DFT results

CCSD(T)//ωB97X-D3(BJ) run on electron-induced heterolytic dissociation MoH(CO)4 → MoH(CO)3⁻ + CO⁺ in the gas phase (remark: not checked against measurements) finished: thermochemical threshold at 0 K = 12.36 eV
B2GP-PLYP-D3(BJ)//ωB97X-D3(BJ) run on the gas-phase dissociative electron attachment e⁻ + MgI2 → MgI⁻ + I (remark: not checked against measurements) finished: thermochemical threshold at 0 K = 1.67 eV
r²SCAN-D4//ωB97X-D3(BJ) run on the gas-phase dissociative electron attachment e⁻ + BOI → BI⁻ + O (remark: not checked against measurements) finished: thermochemical threshold at 0 K = 7.83 eV
B2GP-PLYP-D3(BJ)//ωB97X-D3(BJ) run on gas-phase dissociative ionization e⁻ + AlMe2Et → AlMeEt⁺ + CH3 + 2 e⁻ (remark: not checked against measurements) finished: thermochemical threshold at 0 K = 9.47 eV
CCSD(T)//ωB97X-D3(BJ) run on dipolar dissociation (DD) channel e⁻ + CH2Cl2 → Cl⁻ + [CH2Cl]⁺ + e⁻ (gas phase) (remark: not checked against measurements) finished: thermochemical threshold at 0 K = 8.49 eV
r²SCAN-D4//ωB97X-D3(BJ) run on dipolar dissociation (DD) channel e⁻ + CHClBrI → Br⁻ + [CHClI]⁺ + e⁻ (gas phase) (remark: not checked against measurements) finished: thermochemical threshold at 0 K = 7.06 eV
r²SCAN-D4//ωB97X-D3(BJ) run on gas-phase dissociative ionization e⁻ + InMe3(NHMe2) → InMe3⁺ + HNMe2 + 2 e⁻ (remark: not checked against measurements) finished: thermochemical threshold at 0 K = 8.58 eV
ωB97M-V//ωB97X-D3(BJ) run on dissociative electron attachment to gas-phase IrO2I2 yielding IrO2I⁻ + I (remark: not checked against measurements) finished: thermochemical threshold at 0 K = -2.28 eV
ωB97M-V//ωB97X-D3(BJ) run on fragmentation of a free AlH molecule into the Al⁻ anion and atomic hydrogen upon electron capture (remark: not checked against measurements) finished: thermochemical threshold at 0 K = 2.80 eV
PBE0-D3(BJ)//ωB97X-D3(BJ) run on gas-phase DEA channel MnI(CO) + e⁻ → MnI⁻ + CO (remark: not checked against measurements) finished: thermochemical threshold at 0 K = -0.61 eV
CCSD(T)//ωB97X-D3(BJ) run on gas-phase dissociative ionization e⁻ + GeHMeCl → GeHMe + Cl⁺ + 2 e⁻ (remark: not checked against measurements) finished: thermochemical threshold at 0 K = 15.95 eV
CCSD(T)//ωB97X-D3(BJ) run on dissociative electron attachment to gas-phase RuCl(OH) yielding Ru(OH)⁻ + Cl (remark: not checked against measurements; a ground state's spin is unsure) finished: thermochemical threshold at 0 K = 3.07 eV
ωB97M-V//ωB97X-D3(BJ) run on dissociative electron ionisation of an isolated C2H5Br molecule into CH3CHBr⁺, atomic hydrogen and 2 outgoing electrons, parent molecule: bromoethane finished: thermochemical threshold at 0 K = 11.86 eV
B2GP-PLYP-D3(BJ)//ωB97X-D3(BJ) run on gas-phase dissociative ionization e⁻ + SiMe3(tBu) → SiMe2(tBu)⁺ + CH3 + 2 e⁻ (remark: not checked against measurements) finished: thermochemical threshold at 0 K = 9.86 eV
CCSD(T)//ωB97X-D3(BJ) run on gas-phase dipolar dissociation TeO2(OH)2 + e⁻ → TeO2(OH)⁺ (rearranged) + OH⁻ + e⁻ (remark: not checked against measurements) finished: thermochemical threshold at 0 K = 10.51 eV
CCSD(T)//ωB97X-D3(BJ) run on the gas-phase ion-pair formation e⁻ + TaH2Cl → TaH2⁺ + Cl⁻ + e⁻ (remark: not checked against measurements) finished: thermochemical threshold at 0 K = 9.08 eV
r²SCAN-D4//ωB97X-D3(BJ) run on the gas-phase dissociative ionization e⁻ + SnH2F2 → SnHF2⁺ + H + 2 e⁻ (remark: not checked against measurements) finished: thermochemical threshold at 0 K = 11.96 eV
ωB97M-V//ωB97X-D3(BJ) run on the gas-phase ion-pair formation e⁻ + IrH(CO) → IrH⁻ + CO⁺ + e⁻ (remark: not checked against measurements) finished: thermochemical threshold at 0 K = 15.16 eV
B2GP-PLYP-D3(BJ)//ωB97X-D3(BJ) run on gas-phase dissociative ionization e⁻ + Ir(Me-amd) → Ir⁺ + Me-amd + 2 e⁻, Me-amd: N,N'-dimethylacetamidinato (remark: not checked against measurements; includes a large, rough spin-orbit shift; a ground state's spin is unsure) finished: thermochemical threshold at 0 K = 12.10 eV
ωB97M-V//ωB97X-D3(BJ) run on gas-phase dissociative electron attachment e⁻ + ZrCl3(dmp) → ZrCl3⁻ + dmp, dmp: 3-dimethylaminopropyl (remark: not checked against measurements; a ground state's spin is unsure) finished: thermochemical threshold at 0 K = 2.35 eV
PBE0-D3(BJ)//ωB97X-D3(BJ) run on the gas-phase dissociative electron attachment e⁻ + MoCl3Br2 → MoCl3Br⁻ + Br (remark: not checked against measurements) finished: thermochemical threshold at 0 K = -1.44 eV
B2GP-PLYP-D3(BJ)//ωB97X-D3(BJ) run on gas-phase dissociative electron attachment e⁻ + tBuOH → CH3C(CH2)(CH3)OH + H⁻, parent molecule: tert-butanol (remark: not checked against measurements) finished: thermochemical threshold at 0 K = 3.75 eV
r²SCAN-D4//ωB97X-D3(BJ) run on gas-phase dissociative ionization e⁻ + SiEt3Cl → SiEt2Cl + C2H5⁺ + 2 e⁻ (remark: not checked against measurements) finished: thermochemical threshold at 0 K = 11.72 eV
B2GP-PLYP-D3(BJ)//ωB97X-D3(BJ) run on gas-phase dissociative electron attachment e⁻ + GeMe3(Me-amd) → GeMe2(Me-amd)⁻ + CH3, Me-amd: N,N'-dimethylacetamidinato (remark: not checked against measurements) finished: thermochemical threshold at 0 K = 1.70 eV
PBE0-D3(BJ)//ωB97X-D3(BJ) run on gas-phase dissociative electron attachment e⁻ + Hf(iPr)Cl3 → Hf(iPr)Cl2⁻ + Cl (remark: not checked against measurements) finished: thermochemical threshold at 0 K = 4.53 eV
ωB97M-V//ωB97X-D3(BJ) run on gas-phase ion-pair formation e⁻ + SiMe3(nPr) → SiMe2(nPr)⁺ + CH3⁻ + e⁻ (remark: not checked against measurements) finished: thermochemical threshold at 0 K = 9.83 eV
r²SCAN-D4//ωB97X-D3(BJ) run on dipolar dissociation (DD) channel e⁻ + WOS → S⁻ + [WO]⁺ + e⁻ (gas phase) (remark: not checked against measurements; a ground state's spin is unsure) finished: thermochemical threshold at 0 K = 10.86 eV
B2GP-PLYP-D3(BJ)//ωB97X-D3(BJ) run on the gas-phase dissociative electron attachment e⁻ + AlH3(py) → AlH2(py)⁻ + H, py: pyridine (remark: not checked against measurements; a ground state's spin is unsure) finished: thermochemical threshold at 0 K = 2.87 eV
B2GP-PLYP-D3(BJ)//ωB97X-D3(BJ) run on the gas-phase dissociative ionization e⁻ + Se(iPr)2 → Se(iPr) + iPr⁺ + 2 e⁻ (remark: not checked against measurements) finished: thermochemical threshold at 0 K = 9.83 eV
CCSD(T)//ωB97X-D3(BJ) run on gas-phase dissociative electron attachment e⁻ + WO2Me → W(O)Me⁻ + O (remark: not checked against measurements; some of this molecule's thresholds have a large triples correction) finished: thermochemical threshold at 0 K = 6.03 eV
B2GP-PLYP-D3(BJ)//ωB97X-D3(BJ) run on reaction CF3CH2OH(g) + e⁻ → CF3(g) + CH2OH⁺(g) + 2e⁻, parent molecule: 2,2,2-trifluoroethanol (remark: this method's mean absolute error is over its lab check's limit) finished: thermochemical threshold at 0 K = 11.48 eV
B2GP-PLYP-D3(BJ)//ωB97X-D3(BJ) run on gas-phase dissociative ionization e⁻ + MoCl3(PMe3) → MoCl3⁺ + PMe3 + 2 e⁻ (remark: not checked against measurements; a ground state's spin is unsure) finished: thermochemical threshold at 0 K = 10.48 eV